Calculated properties

Crystal	Symmetry	System	Functional	Remark	Mean electron effective mass [electron masses]
SrGeH6	R-3m	-	SCAN	-	0.29
monoclinic Ge<sub>2</sub>H<sub>12</sub>B<sub>2</sub>N<sub>2</sub>	P2<sub>1</sub>/c, #14	-	rVV10	-	0.81
B1 AlN	-	+0.75% [001] uniaxial strain	rVV10	-	0.38
orthorhombic Cs<sub>4</sub>Au<sub>2</sub>AsP	Amm2, #38	-1.6% [100] uniaxial strain	DFT-HSE06	doubtful	0.41
monoclinic Ba<sub>5</sub>MgTe<sub>5</sub>S	Cm, #8	-	BEEF-vdW	doubtful	0.45
trigonal CaSn<sub>2</sub>Te<sub>3</sub>	P-3m1, #164	+2% (0001) biaxial strain	DFT (LDA)	-	0.15
cubic GeHfO<sub>3</sub>	Pm-3m, #221	9 GPa	TASK	-	0.31
rhombohedral BaNiF<sub>6</sub>	R-3m, #166	(0001) biaxial strain, ε<sub>∥</sub> = +4.5%, ε<sub>⊥</sub> = 0	r2SCAN-L	doubtful	2.58